First-principles data

Crystal	Space group	Case	Method	Remark	Result
0.5 ML O(3-fold hollow)/W(110)-(2×1)	-	N atom (in H3N2; bonded to H and N, and to 2 W of the surface) of the adsorbed product of the step N2H4 → NHNH2* + H* (N2H4 dissociates at a bond to H), at a coverage of 0.88/nm²	r²SCAN+rVV10	the product may have lower forms	bond length d(N-H) 1.02 Å; interatomic distance between bonded N atoms 1.44 Å; distance from N to the nearest surface W atom 2.12 Å; largest N(adsorbate)–W(surface) bond distance 2.17 Å; height relative to the topmost heavy atom of the surface before adsorption 0.5 Å
non-crystalline In-Zn oxide of metal composition In:Zn = 5:1	-	O atom (bonded to 4 In; 2.94 Å from the defect) at an O vacancy (charge +2; the missing O was bonded to 4 In; nearest metals In at 2.3 Å, In at 2.7 Å, In at 2.7 Å, In at 2.9 Å and In at 3.5 Å)	r2SCAN	such values missed their lab check; a learned potential made the glass; includes a lasting rearrangement of the glass	C_Q(¹⁷O) 1.97 MHz; η (EFG) 0.76
wurtzite AlN	P63mc	Hf on Al's site next to a vacancy of N, charge 0, spin 1, about Cs symmetry, nucleus: N with 4 Al at 1.87 to 1.92 Å, 3.63 Å from the atom with the most spin, mean of 2 alike	r²SCAN on HSE06 geometries	in a test radical the isotropic part was over 25% off the all-electron value	isotropic ¹⁴N hfcc 10.4 MHz; ¹⁴N dipolar HFCC A_dip (A∥ = A_iso + 2A_dip) 1.31 MHz
bare tetragonal SrTiO3(001), SrO-ended	-	etch step SF4(g) → F (on 2 Sr) + F (on 3 Sr and 1 Ti) + SF2 (on 2 O and 2 Sr), with the surface's Ti-O, Sr-O and Sr-O parted (SF4 breaking its S-F bond), 1.21 nm² cell	r²SCAN+rVV10	the saddle covers only a later part of the step	zero-point energy correction to the transition-state energy, relative to the separated reactants -0.01 eV